Within r2SCAN, La2CuSn2 (C2/m) is found to have a Fermi-level DOS projected onto La 5d orbitals (per eV per La atom) of 0.51, a Fermi-level DOS projected onto La 4f orbitals (per eV per La atom) of 0.056, a Fermi-level DOS projected onto Cu 3d orbitals (per eV per Cu atom) of 0.057, a Fermi-level DOS projected onto Sn 5s orbitals (per eV per Sn atom) of 0.015 and a Fermi-level DOS projected onto Sn 5p orbitals (per eV per Sn atom) of 0.19. Within r2SCAN, In₄Sn₃O₁₂ (P1, #1) is found to have a first-order pressure coefficient of the electronic gap of 42.9 meV/GPa, a computed bandgap volume deformation potential αV of -7.74 eV, a computed hydrostatic deformation potential of the lowest direct gap (dE/d ln V) of -8.45 eV and a bulk modulus of 180 GPa. Ag₂Pt₃O₈ (C2/m, #12) was studied in r2SCAN, where its electric field gradient Vzz at Ag equals -3.05 ×10²¹ V/m² and its η of the EFG at Ag equals 0.63. Be₂(BO₃)F (R3̄c, #167) was studied in r2SCAN, where its incompressibility equals 132 GPa. Within r2SCAN, MoNi₉In₂ (P4/mmm, #123) is found to have a 4d orbital population per Mo atom (occupied states) of 5.3, a Mo 4d-band center vs. EF (occupied states) of -3.86 eV, a 3d orbital population per Ni atom (occupied states) of 8.9, a Ni 3d-band center vs. EF (occupied states) of -1.99 eV, a 5s orbital population per In atom (occupied states) of 1.3 and an In 5s-band center vs. EF (occupied states) of -6.84 eV. Within r2SCAN, Nb₂FeB₂ (Cmmm, #65) is found to have an average volume per atom of 11.5 Å³ per atom. MgRh₃Sn₂ (Cmmm, #65) was studied in r2SCAN, where its mean Bader charge on magnesium atoms equals 1.62 e, its mean Bader charge on rhodium atoms equals -0.93 e and its mean Bader charge on tin atoms equals 0.58 e. TaNi2Te2 (Pnma) was studied in r²SCAN+rVV10, where its mean imaginary dielectric constant ε₂ due to interband transitions at wavelengths of 800 to 2500 nm equals 14. beta-molybdenum trioxide (P2₁/c, #14) was studied in r2SCAN, where its C44 equals 46.6 GPa, its C55 equals 48.3 GPa, its C66 equals 25.7 GPa, its C15 equals -22.4 GPa, its C25 equals -21.1 GPa and its C35 equals -17.1 GPa. Mn₂IrS₄ (P4₁22, #91) was studied in r2SCAN, where its 3d orbital population per Mn atom (occupied states) equals 5.3, its centroid of the occupied Mn 3d PDOS (E_VBM = 0) equals -3.18 eV, its 5d orbital population per Ir atom (occupied states) equals 7.5, its centroid of the occupied Ir 5d PDOS (E_VBM = 0) equals -2.89 eV, its 3p orbital population per S atom (occupied states) equals 4.7 and its centroid of the occupied S 3p PDOS (E_VBM = 0) equals -3.85 eV. LaPtAg₂ (Cmcm, #63) was studied in r2SCAN, where its unscreened free-electron (Drude) plasma energy equals 3.76 eV, its minimum unscreened plasma energy over polarizations equals 2.28 eV, its lowest plasmon energy equals 8.19 eV, its localised surface plasmon Q factor (−ε1/ε2) for 633 nm light equals 0.09, its solar absorptance at zero transmittance equals 45 % and its luminous transmittance of a 10 nm thick film equals 30 %. RbLiSiF₆ (P312, #149) was studied in r2SCAN, where its conduction-band density-of-states effective mass equals 0.65 m_e, its conduction band effective density of states Nc at 300 K equals 1.3e+19 cm⁻³, its ΔE to next CB equals 3.11 eV, its hole mass equals 37 m_e, its valence-band density-of-states effective mass equals 35 m_e and its 300 K effective density of valence-band states NV equals 5.1e+21 cm⁻³.